Simulation summary

| Compound | System | Method | Remark | Reactive adsorption energy relative to the gas-phase molecule (negative = exothermic) [eV] |
|---|---|---|---|---|
| adsorbed CO2 on CH3-terminated amorphous SiO2, with 4.1 CH3 per nm² bonded to surface Si | coverage 0.69 per nm², reacted: C2H3O2 (with CH3 from the surface, on Si) | HSE06-D3//r²SCAN+rVV10 | not checked against measurements; one small patch, and a learned potential made the glass; other products may be lower | -0.80 |
| SiCl4/Si(100) adsorption system, bare p(2×2) substrate with buckled dimers | coverage 0.85 per nm², reacted: split into SiCl3 (on Si) and Cl (on Si), 1 Si-Cl bond opened | HSE06-D3//r²SCAN+rVV10 | the same calculation in r2SCAN+rVV10 missed its lab check; other products may be lower | -2.81 |
| hexafluoroacetylacetone (enol) adsorbed on amorphous HfO2 with 6.7 OH per nm² | coverage 0.84 per nm², reacted: split into C5HO2F6 (on Hf) and H (on O), 1 O-H bond opened | ωB97M-V//r²SCAN+rVV10 | not checked against measurements; one small patch, and a learned potential made the glass; other products may be lower | -1.82 |
| SiHCl3 adsorbed on amorphous Al2O3 with 7.2 OH per nm² | coverage 0.90 per nm², reacted: split into SiOH2Cl2 (with OH from the surface, unbound) and Cl (on Al), 1 Si-Cl bond opened | HSE06-D3//r²SCAN+rVV10 | not checked against measurements; one small patch, and a learned potential made the glass; the surface is metastable, as it has a lower form; other products may be lower | -1.55 |
| 2,2,6,6-tetramethyl-3,5-heptanedione (enol) adsorbed on Mo(110), with half a layer of O in threefold hollows (2×1) | coverage 0.55 per nm², reacted: split into C11H19O2 (on Mo) and H (on O), 1 O-H bond opened | r²SCAN+rVV10 | not checked against measurements; other products may be lower | -2.02 |
| SOCl2(ads) on clean Ru(0001) | coverage 0.99 per nm², reacted: split into SO (on Ru) and 2 × Cl (on Ru), 2 S-Cl bonds opened | r²SCAN+rVV10 | this method missed its lab check | -7.19 |